{"compound": "Be2PN3", "space_group": "Cmc21", "system": "at 10 GPa", "method": "r2SCAN+D3(BJ)", "lowest optical phonon at the zone centre (negative if imaginary) [cm⁻¹]": 333.6, "mean electronic relative permittivity": 4.325, "long-wavelength refractive index (mean over directions)": 2.080}
{"compound": "Ta8MnMo", "space_group": "P-1", "system": "at 10 GPa", "method": "MACE-MPA-0 (machine-learned potential)", "remark": "without LO-TO splitting", "top optical phonon [cm-1]": 248}